DFT results

1. Na₄O₆TeZn in C2: DFT (r2SCAN) magnetization M 0.0 Bohr magnetons per atom
2. SrPb2SnTe4 in R-3m: r2SCAN+rVV10 magnetization M 0.0 Bohr magnetons per atom
3. GeMn₂Ni₅ in P4/mmm: DFT (r2SCAN) magnetization M 1.2 Bohr magnetons per atom
4. trigonal GST-147: optB86b-vdW volume per atom 32 Å³ per atom
5. AgPS in Pnma: DFT (r2SCAN) magnetization M 0.0 Bohr magnetons per atom
6. Bi₄ThY₃ in Cmmm: r2SCAN+rVV10 magnetization M 0.0 Bohr magnetons per atom
7. Bi₄CaO₉ in Cmc2₁: r2SCAN+rVV10 calculated energy gap 0.6 eV
8. O₁₂V₂Y₅ in P1̄: r2SCAN+U formation energy -3.5 eV atom⁻¹